Simulation summary

Formula & Space group & Case & Method & Result \\
\hline
LaFeSi3 & I4mm & -1.5% uniaxial strain along [110] & vdW-DF & near-Fermi-level density of states (DOS, window half-width ≈ 0.2 eV) 0.459 states/eV per atom \\
Pd₂TeSeO₆ & Cm & uniaxially strained by -1% along [010] & PBE0 & calculated minimum direct band gap 3.408 eV \\